When monoclinic (P21/c) ZrO2 with Ni on 6.25% of the cation sites and compensating vacancies on 3.12% of the O sites (stress-free, one quasi-random Zr30Ni2O62 cell) is calculated with r2SCAN+rVV10, the ECN(Ni) is 5.3, the mean bond length around Ni is 2.053 Å, the ECN(Zr) is 6.6, the mean bond length around Zr is 2.134 Å, the ECN(O) is 3.4 and the mean bond length around O is 2.131 Å.